{"formula": "stibnite Sb2S3", "sg": "Pnma", "case": "Ga on Sb's site, on the 4c site with 5 S neighbours at a mean 2.70 Å", "xc": "DD-RSH-CAM", "remark": "a further charge may be stable; a charge may not be stable", "maximum stable charge state [e]": 0.00}
{"formula": "bromellite (BeO)", "case": "W_Be center", "xc": "DD-RSH-CAM", "remark": "a further charge may be stable", "maximum stable charge state [e]": 4, "lowest value of q among the stable charge states [e]": -4}
{"formula": "Al2SbAs", "sg": "#115", "case": "Cr_Al center, alloy with ordered site occupancies", "xc": "r2SCAN+rVV10 with HSE06 band edges", "remark": "this method missed its lab check", "maximum stable charge state [e]": 1, "lowest value of q among the stable charge states [e]": -1}
{"formula": "yttrium aluminum garnet (Y3Al5O12)", "case": "Co_Al center, 16a site, CN = 6 (O), d_avg = 1.92 Å", "xc": "r2SCAN with HSE06 band edges", "remark": "a further charge may be stable; this method missed its lab check", "maximum stable charge state [e]": 1}
{"formula": "rock-salt PbS", "case": "Ta_Pb center", "xc": "HSE", "remark": "a further charge may be stable; this method missed its lab check", "maximum stable charge state [e]": 3, "lowest value of q among the stable charge states [e]": 0.00}
{"formula": "ScAl7N8", "sg": "Cm", "case": "Ir on Al's site, an ordered alloy, on the 2a site with 4 N neighbours at a mean 1.91 Å", "xc": "HSE", "maximum stable charge state [e]": 2}
{"formula": "monoclinic As2Se3", "case": "Rh_As center, 4e position, CN = 3 (Se), average neighbour distance 2.42 Å", "xc": "HSE", "remark": "a charge may not be stable; a further charge may be stable", "maximum stable charge state [e]": 2, "lowest value of q among the stable charge states [e]": -4}
{"formula": "Al7BN8", "sg": "#8", "case": "Cr_i center, alloy with ordered site occupancies", "xc": "r2SCAN with HSE06 band edges", "remark": "a lower state may be missing; a further charge may be stable", "maximum stable charge state [e]": 3, "lowest value of q among the stable charge states [e]": -3}
{"formula": "alpha-Bi2Se3", "case": "Cr_Bi center", "xc": "DD-RSH-CAM", "remark": "this method missed its lab check", "maximum stable charge state [e]": 0.00, "lowest value of q among the stable charge states [e]": -1}
{"formula": "α-Bi2Te3", "case": "Li_Bi center", "xc": "DD-RSH-CAM", "remark": "a further charge may be stable; this method missed its lab check", "maximum stable charge state [e]": 0.00, "lowest value of q among the stable charge states [e]": -2}
{"formula": "C on S's site in free-standing monolayer WS2 (2H) under 2% biaxial compression", "xc": "dielectric-dependent range-separated hybrid r2SCAN", "highest stable charge state [e]": 0.00, "smallest stable q (signed) [e]": -1}
{"formula": "zircon-type HfSiO4", "case": "Cu_Hf center", "xc": "r2SCAN with HSE06 band edges", "remark": "this method missed its lab check", "maximum stable charge state [e]": 1, "lowest value of q among the stable charge states [e]": -3}
{"formula": "normal spinel MgAl2O4", "case": "Sb_Al center", "xc": "DD-RSH-CAM", "maximum stable charge state [e]": 2, "lowest value of q among the stable charge states [e]": -4}
{"formula": "HfZrO4", "sg": "P21", "case": "Pd on Hf's site, an ordered alloy", "xc": "HSE", "remark": "the carriers may be the host's own; a charge may not be stable", "maximum stable charge state [e]": 2}
{"formula": "inverse spinel Zn2SnO4", "sg": "#91", "case": "Zr_Zn center, 4a site, CN = 6 (O), d_avg = 2.13 Å", "xc": "r2SCAN with HSE06 band edges", "remark": "a further charge may be stable", "maximum stable charge state [e]": 2, "lowest value of q among the stable charge states [e]": 0.00}
{"formula": "zinc-blende AlP", "sg": "F-43m", "case": "Bi on Al's site", "xc": "r2SCAN with HSE06 band edges", "maximum stable charge state [e]": 2, "lowest value of q among the stable charge states [e]": 0.00}
{"formula": "MgZn7Se8", "sg": "F-43m", "case": "interstitial Ru, an ordered alloy", "xc": "HSE", "remark": "a lower state may be missing; this method missed its lab check", "maximum stable charge state [e]": 2, "lowest value of q among the stable charge states [e]": 0.00}
{"formula": "Si2CN4", "sg": "#41", "case": "Se_N center, lattice site of multiplicity 8 and Wyckoff letter b, bonded to 1 C, bond lengths averaging 1.21 Å", "xc": "DD-RSH-CAM", "remark": "this method missed its lab check", "maximum stable charge state [e]": 1, "lowest value of q among the stable charge states [e]": -1}
{"formula": "tetragonal BaTiO3", "sg": "P4mm", "case": "Ir on Ba's site", "xc": "HSE", "remark": "the perfect host is probably unstable at 0 K", "maximum stable charge state [e]": 5, "lowest value of q among the stable charge states [e]": -1}
{"formula": "ferroelectric SrBi2Ta2O9", "case": "Ag_i center", "xc": "r2SCAN with HSE06 band edges", "remark": "a further charge may be stable; a lower state may be missing", "maximum stable charge state [e]": 3, "lowest value of q among the stable charge states [e]": 0.00}
{"formula": "luzonite-type Ga3AlAs4", "case": "Cr_Al center, alloy with ordered site occupancies", "xc": "HSE", "remark": "this method missed its lab check", "maximum stable charge state [e]": 1, "lowest value of q among the stable charge states [e]": -1}
{"formula": "InAl3P4", "sg": "P-43m", "case": "interstitial Pt, an ordered alloy", "xc": "r2SCAN with HSE06 band edges", "remark": "a lower state may be missing; a charge may not be stable", "maximum stable charge state [e]": 2}
{"formula": "cubic ZnTe", "case": "Rh_Zn center", "xc": "HSE", "remark": "a charge may not be stable", "maximum stable charge state [e]": 1}
{"formula": "magnesium cadmium telluride (Mg3CdTe4)", "sg": "#215", "case": "Ge_Te center, alloy with ordered site occupancies", "xc": "r2SCAN+rVV10 with HSE06 band edges", "remark": "a further charge may be stable; a charge may not be stable", "maximum stable charge state [e]": 4}